{"formula": "OH* → H* + O* on RhAl(110) (Al/Rh-terminated) with 8.9 O/nm² preadsorbed", "case": "cell cross-section 1.01 nm^2", "xc": "RPBE//rev-vdW-DF2", "remark": "the surface itself rearranges; the barrier may be too high, as the path starts above the reactants' lowest state; the layer rearranges into a higher form than its reference, and a lower one may exist; may include a further rebuilding of the surface", "activation energy from the adsorbed reactant [eV]": 1.78}
{"formula": "F-terminated amorphous SiO2 (4.1 F nm⁻²)", "case": "O atom (bonded to C and Hf, and to Si of the surface) of intact adsorbed Hf(OMe)4, adsorbed at a surface density of 0.69 × 10¹⁴ per cm²", "xc": "PBEsol ΔSCF on r2SCAN+rVV10 geometries", "remark": "its lab check passed, but had no case like this; one small patch, and a learned potential made the glass; the surface is metastable, as it has a lower form; at best metastable, as a reacted form is lower", "binding energy E_b of the oxygen 1s level with respect to the vacuum level of the surface without adsorbates (calibrated to one measured line) [eV]": 539.07, "ΔE_B(O 1s) relative to the substrate line [eV]": 0.29}
{"formula": "gaseous AuCl3", "case": "name: gold trichloride", "xc": "PBE0-D3(BJ)//ωB97X-D3(BJ)", "EA_ad [eV]": 4.45}
{"formula": "clean silver (111) surface", "case": "ordered monolayer of the alcohol C8H18O (R-OH → RO* + ½ H2, R = octyl), 4.63 molecules/nm², 1 per cell", "xc": "optB88-vdW on rev-vdW-DF2 geometries", "remark": "not checked against measurements; noisy by about 0.05 eV", "surface work function prior to functionalisation [eV]": 4.78}